DFT results

| Compound | Symmetry | Case | Method | Remark | Result |
|---|---|---|---|---|---|
| Ca2Nb2O7 | Fd-3m | Si substituting for O (next to 4 Ca), 1 in 28 | DFT-PBEsol | doubtful: the moment doesn't fit the electron count, so bands are partly filled on this k-mesh | total spin moment per cell 2.223 Bohr magnetons; largest on-site spin moment 0.883 Bohr magnetons |
| rhombohedral Pb<sub>2</sub>CGe | #160 | (11-20) surface plane, 6.1 Å film | DFT-r2SCAN | - | average nearest-neighbor distance 2.193 Å; film thickness measured between the outermost atomic centers 5.451 Å; min. internuclear distance 1.294 Å |
| cubic yttrium iron fluoride YFeF<sub>6</sub> | #225 | (110) surface plane, 8.7 Å film | DFT-PBEsol | - | surface energy 1.02 J/m² |
| TaRhNi4 | F-43m | neutral Ta vacancy, 24-atom cell | MVS | - | electronic DOS in a window of about ±0.4 eV centered on the Fermi energy 1.204 states/eV per atom; spin polarization ratio near the Fermi energy -59.28 %; total spin moment per cell 9.161 Bohr magnetons; largest on-site spin moment 0.539 Bohr magnetons |
| tetragonal Li<sub>4</sub>OCl<sub>2</sub> | #139 | - | DFT-HSE06 | - | calculated band gap E<sub>g</sub> 6.74 eV |
| trigonal indium tin telluride InSn<sub>2</sub>Te<sub>3</sub> | #164 | - | r2SCAN+SOC | - | electronic DOS in a window of about ±0.2 eV centered on the Fermi energy 0.351 states/eV per atom |
| rhombohedral cesium lead arsenide CsPbAs | #160 | (010) surface plane, 19.6 Å film | DFT-r2SCAN | - | electron affinity (EA) 2.29 eV |
| monoclinic W-Mo compound W<sub>5</sub>Mo<sub>7</sub> | #12 | - | MACE-MPA-0 (machine-learned potential) | without LO-TO splitting | highest optical phonon frequency at Γ 251 cm⁻¹ |
| tetragonal La-Y-Pd compound LaYPd<sub>2</sub> | #123 | - | r2SCAN+rVV10 | - | electronic DOS in a window of about ±0.4 eV centered on the Fermi energy 0.729 states/eV per atom |
| monoclinic Sn<sub>5</sub>S<sub>6</sub>Se<sub>4</sub> | #12 | 2D slab, 2 layers | HISS | - | ionization potential (IP) 7.06 eV |
| CoPd3 | R-3m | (11-20) surface, 8.1 Å film | GAM | - | electron work function 4.48 eV |
| Sr2Sc2O5 | C2/m | (010) surface, 4.1 Å film | DFT-r2SCAN | - | ionization potential (IP) 4.45 eV |